Calculated properties

## AuMoV2 in P4/mmm, at the lattice parameters of Ti2MoAu
GGA-PBEsol results
basal-plane resistivity scaling figure of merit (ρ0λ): 8.560 10⁻¹⁶ Ω m²
ρλ figure of merit for c-axis transport: 8.464 10⁻¹⁶ Ω m²

## AlCuRu2 in I4/mmm, at the lattice parameters of Pt2CuAl
GGA-PBEsol results
basal-plane resistivity scaling figure of merit (ρ0λ): 5.260 10⁻¹⁶ Ω m²
ρλ figure of merit for c-axis transport: 5.813 10⁻¹⁶ Ω m²

## InSc2LaN in P4/mmm
GGA-PBEsol results
basal-plane resistivity scaling figure of merit (ρ0λ): 21.60 10⁻¹⁶ Ω m²
ρλ figure of merit for c-axis transport: 20.21 10⁻¹⁶ Ω m²
polycrystalline Poisson's ratio ν (Hill average): 0.242
longitudinal wave velocity of the polycrystalline aggregate: 5.414 km s⁻¹
vt (polycrystal): 3.157 km s⁻¹
Debye temperature derived from elastic moduli: 381.0 K

## PdCaSi in P4/nmm
GGA-PBEsol results
basal-plane resistivity scaling figure of merit (ρ0λ): 9.779 10⁻¹⁶ Ω m²
ρλ figure of merit for c-axis transport: 29.92 10⁻¹⁶ Ω m²
polycrystalline Poisson's ratio ν (Hill average): 0.279
longitudinal wave velocity of the polycrystalline aggregate: 4.963 km s⁻¹
vt (polycrystal): 2.750 km s⁻¹
Debye temperature derived from elastic moduli: 336.5 K

## Ba2Au3 in R-3m
GGA-PBEsol results
basal-plane resistivity scaling figure of merit (ρ0λ): 21.01 10⁻¹⁶ Ω m²
ρλ figure of merit for c-axis transport: 22.92 10⁻¹⁶ Ω m²
polycrystalline Poisson's ratio ν (Hill average): 0.338
longitudinal wave velocity of the polycrystalline aggregate: 2.519 km s⁻¹
vt (polycrystal): 1.248 km s⁻¹
Debye temperature derived from elastic moduli: 133.6 K

## HfMgAl2 in P4/mmm, on the lattice of HfZnAl2
r²SCAN results
basal-plane resistivity scaling figure of merit (ρ0λ): 15.19 10⁻¹⁶ Ω m²
ρλ figure of merit for c-axis transport: 15.24 10⁻¹⁶ Ω m²

## AlGaHf in P-6m2
GGA-PBEsol results
basal-plane resistivity scaling figure of merit (ρ0λ): 17.97 10⁻¹⁶ Ω m²
ρλ figure of merit for c-axis transport: 7.402 10⁻¹⁶ Ω m²

## HfScCu in I4mm
r²SCAN results
basal-plane resistivity scaling figure of merit (ρ0λ): 8.377 10⁻¹⁶ Ω m²
ρλ figure of merit for c-axis transport: 18.52 10⁻¹⁶ Ω m²

## NbCaB4 in P6/mmm
GGA-PBEsol results
basal-plane resistivity scaling figure of merit (ρ0λ): 10.97 10⁻¹⁶ Ω m²
ρλ figure of merit for c-axis transport: 18.65 10⁻¹⁶ Ω m²
polycrystalline Poisson's ratio ν (Hill average): 0.132
longitudinal wave velocity of the polycrystalline aggregate: 9.712 km s⁻¹
vt (polycrystal): 6.325 km s⁻¹
Debye temperature derived from elastic moduli: 950.4 K

## AlGa2Ti in I-4m2, at the lattice parameters of ZrGa2Al
GGA-PBEsol results
basal-plane resistivity scaling figure of merit (ρ0λ): 14.66 10⁻¹⁶ Ω m²
ρλ figure of merit for c-axis transport: 17.06 10⁻¹⁶ Ω m²

## PdIr2Ge3 in P4/mmm
GGA-PBEsol results
basal-plane resistivity scaling figure of merit (ρ0λ): 10.01 10⁻¹⁶ Ω m²
ρλ figure of merit for c-axis transport: 7.637 10⁻¹⁶ Ω m²
polycrystalline Poisson's ratio ν (Hill average): 0.435
longitudinal wave velocity of the polycrystalline aggregate: 4.075 km s⁻¹
vt (polycrystal): 1.385 km s⁻¹
Debye temperature derived from elastic moduli: 191.7 K

## NiRhSi2 in P4mm
GGA-PBEsol results
basal-plane resistivity scaling figure of merit (ρ0λ): 14.09 10⁻¹⁶ Ω m²
ρλ figure of merit for c-axis transport: 11.97 10⁻¹⁶ Ω m²

## Hf2CCd in R3m
r²SCAN results
basal-plane resistivity scaling figure of merit (ρ0λ): 12.32 10⁻¹⁶ Ω m²
ρλ figure of merit for c-axis transport: 37.88 10⁻¹⁶ Ω m²

## HfTiGa2 in P4/mmm
GGA-PBEsol results
basal-plane resistivity scaling figure of merit (ρ0λ): 8.314 10⁻¹⁶ Ω m²
ρλ figure of merit for c-axis transport: 12.10 10⁻¹⁶ Ω m²

## SnMo3 in P4/mmm, at the lattice parameters of Ta3Sn
r²SCAN results
basal-plane resistivity scaling figure of merit (ρ0λ): 8.152 10⁻¹⁶ Ω m²
ρλ figure of merit for c-axis transport: 9.616 10⁻¹⁶ Ω m²

## CsCl-type ruthenium aluminide, uniaxial [001] strain of -3.6%
rev-vdW-DF2 results
basal-plane resistivity scaling figure of merit (ρ0λ): 5.894 10⁻¹⁶ Ω m²
ρλ figure of merit for c-axis transport: 5.044 10⁻¹⁶ Ω m²
strain-induced change in total energy: 13.93 meV per atom
axial stress under uniaxial loading (tensile positive): -9.479 GPa